Al$_3$PAsSb (No. 8), +1.5% biaxial strain in the (001) plane
functional: PBE0
computed VBM–CBM gap: 2.22 eV

SnSi$_5$C$_6$ (No. 5)
functional: DFT (PBE)
computed VBM–CBM gap: 1.40 eV

Fe$_5$Pt$_3$ (No. 65)
functional: DFT (PBE)
computed VBM–CBM gap: 0.00 eV

Sc$_3$GaN$_4$ (No. 166)
functional: HSE06+D3(BJ)
computed VBM–CBM gap: 1.55 eV